Computed values

At the binary-encounter-Bethe (BEB) theory on Hartree-Fock orbitals with an ωB97M-V threshold level, gaseous i-C3F7I (name: heptafluoro-2-iodopropane) (remark: not checked against measurements) shows a total electron impact ionisation cross-section at 100 eV of 14.4 Å², a total electron impact ionisation cross-section at 200 eV of 12.8 Å², a total electron impact ionisation cross-section at 500 eV of 8.34 Å² and a total electron impact ionisation cross-section at 1000 eV of 5.29 Å².